Simulation summary

Within r2SCAN, a chromium dopant on a titanium site in anatase TiO2 (net spin 2 μB at charge 0 and 3 μB at charge -1) (remark: this method missed its lab check) is found to have an ε(0/-) − Ev of 1.45 eV and an Ec − ε(0/-) of 1.07 eV.